DFT results

PBEsol predicts that AgAl intermetallic in Pmmn (under biaxial strain of +1.2% in the (010) plane) (remark: doubtful: it includes the strain energy of another functional's geometry) has an energy relative to the unstrained cell of 5.715 meV/atom. LDA predicts that SnSi5 in P3m1 has a shear modulus (Hill average) of 51.58 GPa, a Young's modulus (Hill average) of 128.3 GPa, an elastic constant C11 of 154.5 GPa, an elastic constant C12 of 52.35 GPa, an elastic constant C13 of 39.88 GPa and an elastic constant C33 of 176.8 GPa.